compound	symmetry	functional	volume [Å³ per atom]
Ag2CuAu9	#12	MACE-MPA-0 (machine-learned potential)	17.6